Computed values

1. monoclinic cadmium zinc selenide (CdZn$_{2}$Se$_{3}$) in Cc, #9: GW (G0W0@r²SCAN) computed E$_{g}$ (direct) 2.145 eV
2. rhombohedral N1 O1 Zr3 in R-3, #148, (0001) surface, 10.4 Å film: HISS DOS within ~0.2 eV of E$_{F}$ 0.419 states/eV per atom
3. tetragonal H4 I1 Sb1 in P4/nmm, #129: LAK electron effective mass 1.33 m0
4. orthorhombic strontium cadmium oxide (Sr$_{2}$CdO$_{3}$) in Immm, #71: DFT (PBEsol) Debye temperature (elastic) 365.0 K
5. monoclinic hafnium niobium tungsten carbide (Hf$_{2}$NbWC$_{4}$) in C2/m, #12: r²SCAN+SOC (remark: doubtful: it includes the strain energy of another functional's geometry) ΔH$_{f}$ -0.74 eV atom⁻¹
6. Mg3RhPt2 in P-3m1, (10-10) surface, 7.6 Å film: r²SCAN+SOC work function Φ 3.97 eV
7. cubic manganese cobalt germanide (Mn$_{2}$CoGe) in F-43m, #216, Rh-for-Ge substitution ($\mathrm{Rh_{Ge}}$), 1 in 8: r2SCAN meta-GGA substitution energy E$_{sub}$ -0.16 eV
8. orthorhombic lead oxide (PbO$_{2}$) in Pnma, #62, S-for-O substitution ($\mathrm{S_{O}}$) (4-fold site), 12.5% S: DFT-LDA (remark: doubtful: the average over energy may be far from the value at the Fermi level itself, and can even change the other way) DOS within ~0.4 eV of E$_{F}$ 0.172 states/eV per atom
9. tetragonal rubidium scandium oxide (RbScO$_{2}$) in I-42d, #122, (110) surface, 10.5 Å film: HSE06 hybrid DFT computed electronic band gap 3.95 eV
10. 2H-MoS2 in P63/mmc, Cu substituting for Mo, 12.5% Cu: rVV10 (remark: doubtful) net spin magnetization integrated over the cell 0.250 μB, highest spin moment of any atom 0.056 μB
11. Au2Bi3 in P63/mmc, (0001) surface, 20.0 Å film: DFT-LDA DOS within ~0.2 eV of E$_{F}$ 0.500 states/eV per atom
12. BaMnF4 in Cmc21, (010) surface, 22.6 Å film: LDA+U (remark: not the ground state) valence band maximum below the vacuum level 4.99 eV
13. Sc3Ni2Ga in P4/mmm, Co substituting for Ni, 1 in 8: r2SCAN meta-GGA a-axis length 3.200 Å, c 9.708 Å, ⟨d⟩ from the doped site to its 8 NNs 2.725 Å, change in average atomic volume -0.340 %
14. monoclinic Ga3 In1 S1 Se3 in Pm, #6, 2D sheet, 1 layer: r²SCAN+D3(BJ) (remark: doubtful) valence band maximum below the vacuum level 6.15 eV
15. Y2SnN in P63/mmc: PET-OMat-S (machine-learned potential) atomic volume 20.9 Å³/atom
16. Hf4 S7 Se1, 2D sheet: HSE06 hybrid DFT computed widest band gap in the vicinity of the Fermi level 1.724 eV, computed highest occupied to lowest unoccupied eigenvalue gap 1.724 eV